Calculated properties

Within PBEsol on HSE06 geometries, Os on the Zr site (Os_Zr) in monoclinic O2Zr [No. 14] (charge -1, spin 1/2, about C1 symmetry, nucleus: Zr with 7 O at 2.04 to 2.29 Å, 3.34 Å from the atom with the most spin) (remark: not checked against measurements) is found to have a ⁹¹Zr nuclear quadrupole coupling constant (NQCC) of -25.7 MHz.